Computed values

HSE gives the (010) surface plane of Ge1 Si2 (P2_1/m) (7.8 Å thick hydrogen-passivated film) a valence band maximum below the vacuum level of 5.00 eV.